First-principles data

clean (0001) facet of Ru, reaction HfCpCl3 → Hf(C5H5)Cl2* + Cl* (HfCpCl3 = trichloro(cyclopentadienyl)hafnium) at a full inhibitor layer of acetylacetone (enol) (bound by Hacac → C5H7O2* + ½ H2; 2.5 per nm²), 1.57 nm² surface unit cell by rev-vdW-DF2//r2SCAN+rVV10 (remark: not checked against measurements; the inhibitors move aside, over an unknown barrier; the top may be a constrained point on the way into the layer) => transition-state energy relative to the separated reactants 0.57 eV, shift of the transition-state energy by the inhibitor, inhibited less uninhibited surface, each at its best site 2.96 eV
hydrogenated amorphous SiCN with 21 atomic percent hydrogen (simulated as Si46N32C26H28), reaction Si-H + NH3 → Si-NH2 + H2 of one molecule with one Si-H bond, one typical bond, r(Si–H) = 1.49 Å, CN(attacked Si) = 1 H + 1 N + 2 C, CN(leaving H) = 1 Si by r2SCAN+rVV10 (remark: barely checked against measurements; the glass is a bond-switching model; this glass's gap and easiest reactions may be those of defects; probably about 0.2 eV too low, to judge by coupled cluster on molecules; the highest of 2 saddles; a higher saddle may lie on the way) => energy of the transition state with respect to the separated reactants (free molecule and glass) 1.75 eV
clean (110) facet of W, reaction Mo(NMe2)4 → C8H23MoN4* + H* (by C-H scission; Mo(NMe2)4 = tetrakis(dimethylamido)molybdenum) at a full inhibitor layer of acetylacetone (enol) (bound by Hacac → C5H7O2* + ½ H2; 2.7 per nm²), less one molecule per cell,, 1.48 nm² surface unit cell by r2SCAN+rVV10 (remark: not checked against measurements; an unconfirmed saddle) => transition-state energy relative to the separated reactants -0.49 eV, ETS − EIS, with the adsorbed state as initial state (IS) 0.65 eV, shift of the transition-state energy by the inhibitor, inhibited less uninhibited surface, each at its best site 3.90 eV
non-crystalline Si3N4 with 4.3 surface NH2 and 4.3 surface NH per square nanometer, reaction N-H* + Ru(PhEt)(Et-chd) → N-Ru(Et-chd)(PhEt·H)* (Ru(PhEt)(Et-chd) = (1-ethyl-1,4-cyclohexadiene)(ethylbenzene)ruthenium), 1.16 nm² surface unit cell by rev-vdW-DF2//r2SCAN+rVV10 (remark: r2SCAN+rVV10 missed its lab check on barriers; a lower path may exist; crowded by its periodic images; its edge-sharing tetrahedra may be unusually reactive; one patch of a glass that a learned potential made; the reference surface relaxed to a lower form; the slab has a lower form) => transition-state energy relative to the separated reactants 1.05 eV
Si(100)(2×1)-H, one H atop each dimer atom, etch step (*Si)SiI3 + I(g) → *Si• + SiI4(g) (I• breaking the last Si-Si back bond; once the site has reacted with 2 HI), surface unit cell of 1.18 nm² by r2SCAN+rVV10 (remark: this method missed its lab check on barriers; a barrierless path may exist; a lower path may exist; its electronic state is in doubt; other bonds change too; semilocal DFT tends to lower or remove radicals' barriers; without the halogen atom's spin-orbit coupling) => transition-state energy relative to the separated reactants 0.72 eV
non-crystalline GeS2, reaction Ge-S + HF → Ge-F + H-S of one molecule with one Ge-S bond, a single typical 2.23 Å bond between the attacked Ge (bound to 4 S) and the leaving S (bound to 2 Ge, bond angle 109°) by r2SCAN+rVV10 (remark: barely checked against measurements; a learned potential made the glass; probably about 0.2 eV too low, to judge by coupled cluster on molecules) => energy of the transition state with respect to the separated reactants (free molecule and glass) 0.91 eV, transition-state energy above the molecule's lowest state beside the bond 0.94 eV
native copper oxide modeled as Cu2O(100) with 5.6 bridging OH nm⁻², reaction Ru(tmm)(CO)3 → Ru(tmm)(CO)2* + CO (Ru(tmm)(CO)3 = tricarbonyl(trimethylenemethane)ruthenium) at a full inhibitor layer of acetic acid (bound by AcOH + OH* → C2H3O2* + H2O; 5.6 per nm²), less one molecule per cell,, 1.43 nm² surface unit cell by HSE06-D3(BJ)//r2SCAN+rVV10 (remark: not checked against measurements) => transition-state energy relative to the separated reactants 2.17 eV, ETS − EIS, with the adsorbed state as initial state (IS) 2.88 eV, shift of the transition-state energy by the inhibitor, inhibited less uninhibited surface, each at its best site 1.14 eV, reaction energy from the separated reactants to the adsorbed products 2.08 eV, ΔE, separated reactants → separated products 1.70 eV
amorphous Al2O3 with 7.2 OH/nm², reaction O-H* + WCl5 → O-WCl4* + HCl at a full inhibitor layer of (dimethylamino)trimethylsilane (bound by SiMe3(NMe2) + H* → SiC3H9* + C2H7N; 2.7 per nm²), 1.11 nm² surface unit cell by optB88-vdW//r2SCAN+rVV10 (remark: not checked against measurements; from a constrained structure, not a true saddle; one patch of a glass that a learned potential made; the slab has a lower form) => transition-state energy relative to the separated reactants 0.57 eV, ETS − EIS, with the adsorbed state as initial state (IS) 1.45 eV, shift of the transition-state energy by the inhibitor, inhibited less uninhibited surface, each at its best site 1.98 eV
amorphous SiO2 with 4.1 OH/nm², reaction [C2H3O2]* + Hf(OiPr)4 → OiPr* + [C2H3O2]Hf(OiPr)3 (Hf(OiPr)4 = tetraisopropoxohafnium) at a full inhibitor layer of acetic acid (bound by AcOH + OH* → C2H3O2* + H2O; 3.4 per nm²), 1.45 nm² surface unit cell by HSE06-D3(BJ)//r2SCAN+rVV10 (remark: not checked against measurements; an unconfirmed saddle; one patch of a glass that a learned potential made; the slab has a lower form) => transition-state energy relative to the separated reactants -0.61 eV, ETS − EIS, with the adsorbed state as initial state (IS) 0.83 eV
amorphous HfO2 with 6.7 OH/nm², reaction HfCl4 → HfCl3* + Cl* at a full inhibitor layer of butylphosphonic acid (bound by BuPO3H2 + OH* → PC4H10O3* + H2O; 3.3 per nm²), 1.19 nm² surface unit cell by rev-vdW-DF2//r2SCAN+rVV10 (remark: not checked against measurements; a lower path may exist; one patch of a glass that a learned potential made; the top may be a constrained point on the way into the layer) => transition-state energy relative to the separated reactants -0.21 eV, shift of the transition-state energy by the inhibitor, inhibited less uninhibited surface, each at its best site 1.56 eV
hydrogenated amorphous SiCN with 39 atomic percent hydrogen (simulated as Si36N22C28H54), reaction Si-CH3 + CH3OH → Si-OCH3 + CH4 of one molecule with one Si-CH3 bond, for one representative 1.86 Å Si–C bond, attacked Si coordinated by 3 N and 1 C, leaving C by 3 H and 1 Si, at 109°, 112° and 113° to the breaking bond by r2SCAN+rVV10 (remark: barely checked against measurements; the glass is a bond-switching model; probably about 0.2 eV too low, to judge by coupled cluster on molecules) => energy of the transition state with respect to the separated reactants (free molecule and glass) 1.72 eV, transition-state energy above the molecule's lowest state beside the bond 2.32 eV
a-SiO2 with OH:Si = 1:6 (Si36O75H6 cell), reaction Si-O + NH3 → Si-NH2 + H-O of one molecule with one Si-O bond, a single typical 1.61 Å bond between the attacked Si (bound to 4 O) and the leaving O (bound to 2 Si, bond angle 156°) by r2SCAN on r2SCAN+rVV10 geometries (remark: barely checked against measurements; the glass is a bond-switching model; probably about 0.2 eV too low, to judge by coupled cluster on molecules) => energy of the transition state with respect to the separated reactants (free molecule and glass) 1.75 eV, transition-state energy above the molecule's lowest state beside the bond 1.86 eV
organosilica glass (SiCOH) with Si:CH3 = 3:1 (model composition Si30C10O55H30), reaction Si-O + HF → Si-F + H-O of one molecule with one Si-O bond, a single typical 1.62 Å bond between the attacked Si (bound to 4 O) and the leaving O (bound to 2 Si, bond angle 132°) by r2SCAN on r2SCAN+rVV10 geometries (remark: barely checked against measurements; the glass is a bond-switching model; probably about 0.2 eV too low, to judge by coupled cluster on molecules; the highest of 2 saddles) => energy of the transition state with respect to the separated reactants (free molecule and glass) 1.12 eV, transition-state energy above the molecule's lowest state beside the bond 1.48 eV
amorphous silicon nitride with excess silicon and 13 at.% incorporated H (SiN:H, simulated as Si52N56H16), reaction Si-Si + H2O → Si-OH + H-Si of one molecule with one Si-Si bond, reaction at one typical bond 2.58 Å long, with 3 N and 1 Si around the attacked silicon and 3 N and 1 Si around the outgoing one, whose remaining bonds lie 100°, 117° and 123° from the reacting bond by PBE0-D3(BJ) on r2SCAN+rVV10 geometries (remark: barely checked against measurements; the glass is a bond-switching model; other bonds change too; probably about 0.2 eV too low, to judge by coupled cluster on molecules; the highest of 2 saddles) => energy of the transition state with respect to the separated reactants (free molecule and glass) 1.71 eV, transition-state energy above the molecule's lowest state beside the bond 1.58 eV
clean C54-TiSi2(001) surface, reaction [C4H9S]* + HfCl4 → Cl* + [C4H9S]HfCl3 at a full inhibitor layer of butanethiol (bound by BuSH → C4H9S* + H*; 5.1 per nm²), 1.57 nm² surface unit cell by r2SCAN+rVV10 (remark: not checked against measurements; a higher saddle may lie on the way; from a constrained structure, not a true saddle; other bonds change too; the slab has a lower form) => transition-state energy relative to the separated reactants 2.03 eV, ETS − EIS, with the adsorbed state as initial state (IS) 2.42 eV
clean (110) facet of Mo, reaction Ru(tmm)(CO)3 → C7H5O3Ru* + H* (by C-H scission; Ru(tmm)(CO)3 = tricarbonyl(trimethylenemethane)ruthenium) at a full inhibitor layer of acetic acid (bound by AcOH → C2H3O* + O* + ½ H2; 3.9 per nm²), less one molecule per cell,, 1.54 nm² surface unit cell by r2SCAN+rVV10 (remark: not checked against measurements) => transition-state energy relative to the separated reactants 0.33 eV, ETS − EIS, with the adsorbed state as initial state (IS) 0.97 eV, shift of the transition-state energy by the inhibitor, inhibited less uninhibited surface, each at its best site 5.52 eV